DFT results

- TaNi4P2 (P42/mnm): r2SCAN, from the optical spectrum ħω_p (Drude) 2.82 eV
- Ti2TaAlC2 (P63/mmc): r2SCAN, from the optical spectrum ħω_p (Drude) 3.06 eV
- orthorhombic B2NbNi (Pnma): r2SCAN, from the optical spectrum ħω_p (Drude) 2.99 eV
- cubic SnYZr2 (Fm-3m): r2SCAN, from the optical spectrum ħω_p (Drude) 3.31 eV